DD-PBE0 on HSE06 geometries gives the (B(C) + Cl(C)) complex in 4H-silicon carbide (space group P6₃mc, hexagonal) (4H polytype, charge -1, spin 1/2, on the hexagonal site of C and the quasi-cubic site of C, about C1 symmetry, nucleus: C with 4 Si at 1.83 to 1.90 Å, 1.83 Å from the atom with the most spin) an isotropic ¹³C hyperfine coupling constant of 24.2 MHz, a b(¹³C) (where A∥ = a + 2b) of 2.42 MHz and a Voronoi spin population of the atom of 0.034 electrons. DD-PBE0 on HSE06 geometries predicts that the (Mg(C) + Sn(C)) complex in cubic diamond (carbon) (charge +2, spin 1, about C3v symmetry, nucleus: C with 4 C at 1.50 to 1.55 Å, 1.5 Å from the atom with the most spin, mean of 3 alike) (remark: probably depends on the cell's size) has an isotropic ¹³C hyperfine coupling constant of -4.16 MHz, a b(¹³C) (where A∥ = a + 2b) of 0.72 MHz and a Voronoi spin population of the atom of 0.004 electrons.